DFT results

Task: estimate the DFT-PBEsol result for SnNi3S4 (space group P-43m).
Answer: DOS within ~0.2 eV of EF 0.889 states/eV per atom, G_VRH 28.92 GPa, Hill-averaged Young's modulus 74.87 GPa, c11 107.5 GPa, c12 37.34 GPa and c44 25.41 GPa